1. magnesium orthovanadate [#64]: r2SCAN maximum first-shell bond length around vanadium 1.792 Å
2. VCrB$_2$ [#38], at 5 GPa: r2SCAN maximum first-shell bond length around vanadium 2.261 Å, change in cell volume -1.593 %
3. V$_2$Al$_3$ [#12], -2% uniaxial strain along [001]: r2SCAN maximum first-shell bond length around vanadium 2.710 Å, mean transverse normal strain 0.607 %
4. α-vanadium pentoxide [#59], +1.5% biaxial strain in the (100) plane: r2SCAN maximum first-shell bond length around vanadium 2.060 Å, strain component in the direction normal to (100) -0.919 %
5. magnesium metavanadate [#12], -0.8% biaxial strain in the (010) plane: HSE06 maximum first-shell bond length around vanadium 2.013 Å
6. CrB-type VB [Cmcm], -0.8% uniaxial strain along [010]: r2SCAN maximum first-shell bond length around vanadium 2.299 Å, mean transverse normal strain 0.115 %
7. NbVO$_5$ [#31]: r2SCAN maximum first-shell bond length around vanadium 1.749 Å
8. V$_3$B$_4$ [#71], -2% uniaxial strain along [100]: r2SCAN maximum first-shell bond length around vanadium 2.361 Å, mean transverse normal strain 0.361 %
9. LiVF$_6$ [#12], -2.4% uniaxial strain along [001]: r2SCAN maximum first-shell bond length around vanadium 1.781 Å, mean transverse normal strain 0.189 %
10. V2MoO8 [Cmm2], +1% uniaxial strain along [001]: r2SCAN maximum first-shell bond length around vanadium 2.006 Å, mean transverse normal strain -0.112 %
11. copper metavanadate [#2], +1% uniaxial strain along [001]: HSE06 maximum first-shell bond length around vanadium 1.982 Å, mean transverse normal strain -0.235 %
12. Ta$_2$NbV$_3$Mn$_6$ [#65]: r2SCAN maximum first-shell bond length around vanadium 2.520 Å
13. Ca$_5$VO$_6$ [#12], +2% uniaxial strain along [010]: HSE06 (remark: not the ground state) maximum first-shell bond length around vanadium 2.301 Å, mean transverse normal strain -0.442 %
14. YVS$_4$ [#2], at 2 GPa: HSE06+D3 maximum first-shell bond length around vanadium 2.149 Å, change in cell volume -9.041 %
15. V5Ru [Cmmm], +0.75% biaxial strain in the (100) plane: r2SCAN maximum first-shell bond length around vanadium 3.032 Å, strain component in the direction normal to (100) -0.958 %
16. Sc$_3$VO$_4$Br$_4$ [#42]: r2SCAN+D3(BJ) maximum first-shell bond length around vanadium 2.140 Å